{"compound": "La7Ge3 (lanthanum germanide)", "space_group": "P63mc", "method": "r2SCAN meta-GGA", "bulk modulus [GPa]": 42}
{"compound": "ErRhP (erbium rhodium phosphide)", "space_group": "I41md", "system": "(103) face", "method": "r2SCAN meta-GGA", "surface energy σ [J m-2]": 1.59}
{"compound": "CdZn3O4 (cadmium zinc oxide)", "space_group": "Pmn21", "method": "r2SCAN meta-GGA", "formation energy [eV per atom]": -1.52}
{"compound": "KPd3Te4 (potassium palladium telluride)", "space_group": "Fmm2", "method": "r2SCAN+rVV10", "D_calc [g/cc]": 6.16, "energy relative to competing phases [meV/atom]": 82, "cohesive energy [eV per atom]": 3.49, "Fermi-level density of states [per eV per atom]": 0.50}
{"compound": "Ga2TeS2", "space_group": "Cc", "method": "HSE06 hybrid DFT", "calculated band-gap energy [eV]": 1.34}
{"compound": "intermetallic V3Cr4", "space_group": "R3m", "method": "r2SCAN meta-GGA", "magnetization M [μB/atom]": 0.00}
{"compound": "ZrMnFe", "space_group": "Amm2", "method": "r2SCAN meta-GGA", "elongation of the equilibrium crystal shape": 1.01, "flatness of the Wulff construction": 1.04, "⟨γ⟩_Wulff [J m-2]": 2.12, "formation energy ΔEf for a 5 nm crystallite [eV per atom]": 0.114, "degree of sphericity of the equilibrium crystal habit": 0.97}
{"compound": "Ba3H5I", "space_group": "Cmcm", "method": "r2SCAN+U ΔSCF, scaled to measurement", "estimated energy of the first Ce³⁺ 4f–5d absorption band [eV]": 2.91}
{"compound": "intermetallic Ca5Sn2Bi", "space_group": "I4/mcm", "method": "r2SCAN+rVV10", "magnetization M [μB/atom]": 0.00}
{"compound": "Pr2ScSi2 (praseodymium scandium silicide)", "space_group": "P4/mbm", "system": "(100) face", "method": "r2SCAN meta-GGA", "vacuum work function [eV]": 3.33}
{"compound": "MgBr2", "space_group": "P-3m1", "method": "r2SCAN+rVV10", "calculated band-gap energy [eV]": 5.12, "measured": "band gap = 8.2 eV"}
{"compound": "Cu4TiTe4 (copper titanium telluride)", "space_group": "R3m", "method": "r2SCAN meta-GGA", "D_calc [g/cc]": 6.37, "energy relative to competing phases [meV/atom]": -2, "cohesive energy [eV per atom]": 3.61}
{"compound": "1T-HfS2", "space_group": "P-3m1", "method": "r2SCAN+rVV10", "bulk modulus [GPa]": 39, "measured": "bulk modulus = 31.9 GPa"}
{"compound": "Ti3ZnO (titanium zinc oxide)", "space_group": "Pm-3m", "method": "r2SCAN meta-GGA", "bulk modulus [GPa]": 151}
{"compound": "Sr15MgNb8O24N8", "space_group": "Cm", "method": "G0W0 with spin-orbit coupling", "calculated band-gap energy [eV]": 1.76}
{"compound": "Nb18Ga11Sb", "space_group": "C2", "system": "dilute Sb solute", "method": "r2SCAN meta-GGA", "dopant solution energy [eV]": -0.32, "enthalpy of solution of the dopant at saturation [eV]": 0.65, "ΔV per solute atom [Å^3]": 7.6, "Eb (solute–vacancy) [eV]": 0.95}